Q: What does LAK + Landauer transport give for fluorine occupying interstitial sites at the (011) twin boundary of MnP-structured NiSi (1.51 at/nm² of solute) (remark: the same calculation in r2SCAN missed its lab check on pure metals' clean boundaries; may not be converged)?
A: The segregation-induced change in GB specific resistance is 0.51 fΩ m², the RA is 2.39 fΩ m², the mean reflection coefficient for electrons is 57.2 % and the areal Landauer conductance is 0.2392 ×10¹⁵ S/m².

Task: estimate the LAK + Landauer transport result for Al at the Σ3(110) twist GB in bcc Mo (substitutional at Mo site, 4.75 solute atoms/nm²) (remark: the same calculation in r2SCAN missed its lab check on pure metals' clean boundaries; the solute hardly binds there; the solute's site lies off the boundary plane; may not be converged).
Answer: segregation-induced change in GB specific resistance 0.429 fΩ m², RA 1.22 fΩ m², mean reflection coefficient for electrons 57.6 % and areal Landauer conductance 0.4718 ×10¹⁵ S/m²

Q: What does r²SCAN + Landauer transport give for the C54 TiSi2 (011) twin boundary with P substituting for Si (areal solute density 0.88 atoms/nm², lattice parameters ordered a < b < c) (remark: this method missed its lab check on pure metals' clean boundaries; the solute hardly binds there; the solute's site lies off the boundary plane; may not be converged)?
A: The segregation-induced change in GB specific resistance is 0.022 fΩ m², the RA is 0.849 fΩ m², the mean reflection coefficient for electrons is 34.2 % and the areal Landauer conductance is 0.4027 ×10¹⁵ S/m².

Task: estimate the LAK + Landauer transport result for O at the Σ17 (410)[001] symmetric tilt grain boundary in fcc Cu (interstitial solute, areal density 1.26 nm⁻²) (remark: the same calculation in r2SCAN missed its lab check on pure metals' clean boundaries; may not be converged).
Answer: segregation-induced change in GB specific resistance 0.138 fΩ m², RA 0.271 fΩ m², mean reflection coefficient for electrons 23.5 % and areal Landauer conductance 0.8665 ×10¹⁵ S/m²